r²SCAN on HSE06 geometries run on Si2N2O [Cmc21], Al on Si's site next to P on Si's site, charge -1, spin 1/2, about C1 symmetry, nucleus: Si with 1 O at 1.62 Å and 3 N at 1.70 to 1.72 Å, 3.03 Å from the atom with the most spin (remark: this charge is never the stable one) finished: atomic spin population (Voronoi partitioning) = 0.011 electrons
HSE06 run on ordered GeSe0.25S0.75 [P-1, no. 2], silicon substitutional on sulfur, ordered alloy, Wyckoff position 2i, coordinated by 3 Ge at an average distance of 2.44 Å finished: (0/2-) charge transition level above the VBM = 0.69 eV, (0/2-) charge transition level below the CBM = 0.95 eV
HSE06 run on wurtzite AlN [P63mc], Zn on Al's site next to a vacancy of Al, charge 0, spin 1, about Cs symmetry, nucleus: Al with 4 N at 1.87 to 1.88 Å, 3.82 Å from the atom with the most spin, mean of 2 alike (remark: the ground state is unsure; may be spin-contaminated; the isotropic part lacks core polarization) finished: smallest-magnitude principal component of A(²⁷Al) = -12.8 MHz, aluminum-27 A-tensor principal value ranked second by magnitude = -14.4 MHz, ²⁷Al principal hyperfine constant Aii (largest in magnitude) = -15.2 MHz
r²SCAN+rVV10 run on Si(100)-(2×1), with one H on each dimer atom, etch step (*Si)2(*SiH)SiH → the surface without it + SiH2(g) (SiH2 leaving, with its neighbour's H), 1.18 nm² cell (remark: the saddle covers only part of the step) finished: zero point correction to the reaction barrier = -0.10 eV
r²SCAN molecular dynamics run on (111)-oriented aluminum with 7.3 × 10¹⁴ oxygen atoms/cm² added to its bare surface, recoil ejection of Al from the surface, kick along the outward normal to Al, 8 Al-Al and 2 Al-O bonds to the surface, 0.70 Å below the highest atom, 0.83 nm² cell at 0 K, one trajectory at 7.078 eV recoil finished: pull-back force on Al at 7.66 fs = 0.95 eV/Å, pull-back force on Al at 15.56 fs = 0.82 eV/Å, pull-back force on Al at 22.34 fs = 1.74 eV/Å, pull-back force on Al at 31.13 fs = 2.24 eV/Å, pull-back force on Al at 41.13 fs = 2.14 eV/Å, pull-back force on Al at 50.77 fs = 1.82 eV/Å
rev-vdW-DF2 run on β-Si3N4(10-10) covered with NH2 (4.5 nm⁻²) and NH (4.5 nm⁻²), band of the umbrella of CH3 bonded to Si (3 modes per cell) at the reacting site after the step N-H* + SiMe3(NMe2) → N-SiMe3* + HNMe2, slab model with a cell area of 1.3 nm² (remark: not checked against measurements; the product may have lower forms) finished: IR band intensity per simulation cell (electric field along the surface normal) = 33 km/mol
r²SCAN+rVV10 run on Ge(111) surface with each topmost Ge atom bonded to one H atom, etch step (*Ge)SiH2(OH) + HF(g) → *GeH + SiH2F(OH)(g) (HF breaking the last Si-Ge back bond), lateral cell size: 1.25 nm² finished: Si-F distance at the transition state (a bond that the reaction forms) = 1.91 Å, Ge-H distance at the transition state (a bond that the reaction forms) = 1.85 Å, scissile F–H bond length in the transition structure = 1.17 Å, scissile Si–Ge bond length in the transition structure = 2.66 Å, lower limit on the imaginary-mode frequency νi at the saddle point = 877 cm-1
RPBE run on lone Al adatom on 3% biaxially compressed Cu(111) (remark: the same calculation in r2SCAN+rVV10 missed its lab check on metal adatoms) finished: adatom binding energy relative to the free atom (negative = bound) = -2.523 eV